Simulation summary

Task: estimate the Boltzmann equation in PET-OMat, on a structure that the potential relaxed and DFT didn't result for tetragonal CuCr$_{2}$O$_{4}$ in I4$_{1}$/amd, #141 (temperature: 300, grain: 20) (remark: without scattering by spins).
Answer: κ$_{ph}$ at 300 K along the most thermally conductive direction, from the BTE using a machine learning potential (MLP) 11.83 W/(m·K), smallest eigenvalue of κ$_{lat}$ (ML potential, phonon BTE, T = 300 K) 11.83 W/(m·K), κ$_{L}$,max/κ$_{L}$,min at 300 K (MLIP, BTE) 1.00, average lattice thermal conductivity without isotope scattering at 300 K from the Boltzmann transport equation with a machine-learned interatomic potential 12.16 W/(m·K), κ$_{L}$ along a at 300 K (MLIP, BTE) 11.83 W/(m·K) and BTE-calculated LTC along the b axis at 300 K using a machine-learning force field (MLFF) 11.83 W/(m·K)